1. monoclinic zirconium oxide in P2<sub>1</sub>/c, V<sub>Zr</sub> defect, charge -3, spin 1/2, about C1 symmetry, nucleus: Zr with 7 O at 1.92 to 2.32 Å, 2.12 Å from the atom with the most spin: DD-PBE0 on HSE06 geometries (remark: this charge is never the stable one; the isotropic part is numerically unsure by about 3 MHz; the isotropic part lacks core polarization) ⁹¹Zr Fermi contact term A<sub>iso</sub> 10.2 MHz